Calculated properties

We ran PET-OMAD-S (machine-learned potential) on a neutral carbon-on-silicon antisite defect (site 4 of 4) in MoSi4C5 (space group #160) (40 atoms per supercell, pure elements as reference) and found that its formation energy is 3.22 eV.
When potassium peroxide (space group #189) is calculated with HSE06@PBE, the calculated band gap is 4.03 eV.
We ran DFT (PBE) on the (100) surface of TiNiGeSi (space group Pmn21) (3.9 Å film) and found that its mean distance to the nearest neighbour is 2.426 Å, its distance between the film's outermost nuclei is 2.494 Å and its shortest distance between two atoms is 2.348 Å.
When Zn2SnSiO6 (space group #8) is calculated with DFT (PBE), the shear modulus (Hill average) is 36.86 GPa, the Young's modulus (Hill average) is 95.69 GPa, the highest zone-centre vibration of the computed cell is 765.9 cm⁻¹, the energy of mixing from ZnSnO3 and ZnSiO3 in the C2/m structure is 68.64 meV/atom, the Poisson's ratio (Hill average) is 0.298 and the longitudinal speed of sound in a polycrystal is 5.061 km/s.
We ran DFT (PBEsol) on the (100) face of MgTe3 (space group #113) (t_film = 11.7 Å) (remark: doubtful: the cells may differ in a second way, such as a distortion that only some of them made, so their differences needn't come from the stated change) and found that its ionization energy is 5.19 eV.
When a substitutional yttrium impurity at the zirconium site (8-fold site) in Zr3GeO8 (space group #121) (1 of 6 replaced) is calculated with r²SCANh (remark: doubtful), the net spin moment of the cell is 0.250 μB and the largest spin moment on one atom is 0.035 μB.
We ran PET-OMat-S (machine-learned potential) on IrNiGe2 (space group Pmn21) (remark: without LO-TO splitting) and found that its highest zone-center phonon is 273 cm⁻¹.
We ran DFT (PBE) on Ga5AlPN2As3 (space group #6) (remark: doubtful: it includes the strain energy of another functional's geometry) and found that its formation energy is -0.16 eV per atom.
When the (100) face of ordered ZnSe0.6Te0.4 (space group #44) (t_film = 4.1 Å) is calculated with DFT (PBEsol), the ionization energy is 5.63 eV.
We ran PBE+D3(BJ) on an ultrathin sheet of lead(II) iodide (space group #186) (2-layer slab) and found that its mean distance to the nearest neighbour is 3.242 Å, its height between the outermost atoms is 10.84 Å and its mean spacing of the layers is 7.036 Å.
When a substitutional phosphorus impurity at the nitrogen site (site 1 of 4) in Ga2InN3 (space group #146) (1 of 12 replaced) is calculated with optB88-vdW (remark: doubtful: it includes the strain energy of another functional's geometry), the substitution energy is 1.15 eV.
We ran PET-OMat-S (machine-learned potential) on a neutral tin-on-tellurium antisite defect (site 4 of 4) in CdSnTe2 (space group #10) (24 atoms per supercell, pure elements as reference) and found that its formation energy is 1.23 eV.
We ran r²SCAN+D3(BJ) on a neutral sulfur monovacancy (site 1 of 3) in ordered MoS1.5Te0.5 (space group #156) (24-atom simulation cell) and found that its mean outward shift of the defect site's first shell of neighbours is -0.033 Å and its largest shift of a host atom is 0.043 Å.
We ran RPBE on the (110) face of L21 MnNi2Sb (t_film = 4.2 Å) and found that its work function is 3.90 eV.
We ran PET-OMat-S (machine-learned potential) on Na2Li2SeS3 (space group P3m1) (remark: doubtful: the cell and its end members may not have kept one structure) and found that its energy of mixing from NaLiS2 and NaLiSe2 in the P3m1 structure is -1.662 meV/atom.
When the neutral arsenic self-interstitial in Sb2AsS2 (space group #12) (30 atoms per supercell, pure elements as reference) is calculated with DFT (PBEsol), the formation energy is 2.38 eV.
We ran DFT (PBE) on a substitutional antimony impurity at the cobalt site in Na2CoSnO4 (space group #12) (1 of 4 replaced) and found that its lattice constant a is 11.08 Å, its lattice constant b is 3.192 Å, its lattice constant c is 5.677 Å, its mean distance from the doped site to its 6 nearest neighbours is 2.297 Å and its change in volume per atom is 4.655 %.
We ran DFT (r2SCAN) on the (11-20) face of magnesium metasilicate ilmenite (t_film = 7.1 Å) and found that its electron affinity is 2.69 eV.
We ran DFT (PBEsol) on an ultrathin sheet of Al3BP4 and found that its electron affinity is 3.95 eV.
We ran hybrid DFT (HSE06) on an ultrathin sheet of ZrTiP2Cl2 (space group #6) (3-layer slab) (remark: doubtful: the run may have ended in a false, metastable or unconverged electronic or spin state) and found that its electron affinity is 5.88 eV.
We ran PBE+D3(BJ) on Se substituting for I (site 2 of 2) in beta-BiI (space group C2/m) (1 in 12) (remark: doubtful) and found that its net spin moment of the cell is 0.214 μB and its largest spin moment on one atom is 0.031 μB.
When CdSe (hexagonal, P63mc) is measured, the density is 5.67 g/cm³. We ran DFT (PBEsol) on NaCl-type cadmium selenide and found that its lattice constant a is 5.636 Å, its density is 7.102 g/cm³, its mean distance to the nearest neighbour is 2.818 Å and its shortest distance between two atoms is 2.818 Å.
We ran WC on the (11-20) surface of In2GaAs2Sb (space group P3m1) (8.6 Å film) and found that its ionization energy is 4.77 eV.
We ran PBE+D3(BJ) on an ultrathin sheet of arsenic selenide (space group #12) (2-layer slab) and found that its cleavage energy is 0.52 J/m².
When a neutral silicon-on-titanium antisite defect in titanium orthosilicate (space group #119) (biaxial ε_∥ = -1.5%, (001) plane in the ordered lattice's basis, cell size 24 atoms) is calculated with DFT (PBE), the mean outward shift of the defect site's first shell of neighbours is -0.162 Å and the largest shift of a host atom is 0.164 Å.
When Li3PSe2S2 (space group #42) is calculated with PBE+D4, the formation energy is -0.86 eV per atom.
When an ultrathin sheet of Sc2Sb2Se3STe2 is calculated with DFT (LDA) (remark: doubtful), the electron affinity is 5.03 eV.
When a substitutional tellurium impurity at the arsenic site (site 3 of 3) in InGaPAs (space group #1) (1 of 6 replaced) is calculated with DFT (PBEsol), the lattice constant a is 4.148 Å, the lattice constant b is 6.758 Å, the lattice constant c is 10.75 Å, the mean distance from the doped site to its 4 nearest neighbours is 2.776 Å and the change in volume per atom is 2.613 %.
When TiMoSi4 (space group #22) is calculated with DFT (PBEsol), the volume is 13.6 Å³ per atom.
We ran HSE06@PBE on an ultrathin sheet of WSSe (space group #160) (2-layer slab) (remark: doubtful) and found that its electron affinity is 4.26 eV.
We ran DFT (r2SCAN) on a (100) surface slab of ThPd2Si2 (film thickness ~10 Å) and found that its work function is 4.13 eV.
We ran DFT (LDA) on a sheet of SnGeSe2 (space group Pmc21) (2 layers) (remark: doubtful) and found that its ionization energy is 4.89 eV.